According to PBEsol on HSE06 geometries, a $\mathrm{Va_{B}}$-$\mathrm{Si_{B}}$ pair in h-boron nitride (at the measured lattice, charge -1, spin 1/2, about C1 symmetry, nucleus: B with 3 N at 1.39 to 1.47 Å, 3.89 Å from the atom with the most spin) has an isotropic component of the boron-11 hyperfine interaction of 14.9 MHz, an axial part b of the boron-11 hyperfine tensor (where A∥ = a + 2b) of 4.12 MHz, a boron-11 quadrupole coupling constant (QCC) of 3.19 MHz and a spin density integrated over the atom's Voronoi cell of 0.016 electrons.